DFT results

| Crystal | System | Theory | Remark | Result |
|---|---|---|---|---|
| the gas-phase ligand exchange GaF3 + TiCl4 → GaClF2 + TiCl3F | - | r2SCAN-D4//ωB97X-D3(BJ) | not checked against measurements | reaction enthalpy at 298 K -59.2 kJ/mol |
| gas-phase ligand exchange CuCl + SiH3N(CH3)2 → Cu(N(CH3)2) + SiH3Cl | - | CCSD(T)//ωB97X-D3(BJ) | not checked against measurements | reaction enthalpy at 298 K 100.9 kJ/mol |
| gas-phase reaction TeI2 + H2O → TeI(OH) + HI | - | PBE0-D3(BJ) | not checked against measurements | reaction enthalpy at 298 K 102.4 kJ/mol; reaction entropy at 298 K and 1 bar 6 J/(mol K) |
| gas-phase addition reaction of OsO$_{4}$ with SiH$_{4}$ giving OsO$_{2}$(SiH$_{3}$O)(OH) | - | PW6B95-D3(BJ)//ωB97X-D3(BJ) | not checked against measurements | reaction enthalpy at 298 K -202.9 kJ/mol |
| the gas-phase reaction MoOF4 + cyclo[OSiH2OSiH2] → MoO(OSiH2OSiH2F)F3 | second reactant: a molecular model of a siloxane ring of two Si; surface modeled: silica | PW6B95-D3(BJ)//ωB97X-D3(BJ) | not checked against measurements; the new group bends back onto the metal, which a surface may not allow | reaction enthalpy at 298 K -184.2 kJ/mol |
| gas-phase conversion of Al(CH$_{3}$)$_{3}$ to Al(CH$_{3}$)$_{2}$Cl via protonolysis by HCl with release of CH$_{4}$ | - | CCSD(T)//ωB97X-D3(BJ) | - | reaction enthalpy at 298 K -174.3 kJ/mol |
| gas-phase reaction Rh(EtCp)(chd) → Rh(cyclo[CH2CHCHCHCHCH]) + EtCpH | EtCpH: 1-ethylcyclopentadiene, chd: 1,3-cyclohexadiene | r2SCAN-D4//PBE0-D3(BJ) | not checked against measurements; a ground state's spin is unsure | reaction enthalpy at 298 K 357.4 kJ/mol |
| the gas-phase protolysis MoF5 + HCl → MoClF4 + HF | - | r2SCAN-D4//ωB97X-D3(BJ) | the same calculation in ωB97M-V missed its lab check on transition metals' reaction enthalpies | reaction enthalpy at 298 K -0.3 kJ/mol |
| the gas-phase ligand exchange ZrF4 + AlCl3 → ZrClF3 + AlCl2F | - | CCSD(T)//ωB97X-D3(BJ) | not checked against measurements | reaction enthalpy at 298 K -5.1 kJ/mol |
| homogeneous gas reaction NiCl$_{2}$ + H → NiCl + HCl (abstraction by H) | - | r2SCAN-D4//ωB97X-D3(BJ) | the same calculation in ωB97M-V missed its lab check on transition metals' reaction enthalpies | reaction enthalpy at 298 K -24.6 kJ/mol |
| gas-phase reaction SiMe3(NMe2) → SiHMe3 + MeN=CH2 | - | r2SCAN-D4//PBE0-D3(BJ) | not checked against measurements | reaction enthalpy at 298 K 149.1 kJ/mol |
| gas-phase reaction Al(C2H5)Br2 → Al(C2H5)Br + Br | - | rev-vdW-DF2//PBE0-D3(BJ) | not checked against measurements | reaction enthalpy at 298 K 403.9 kJ/mol |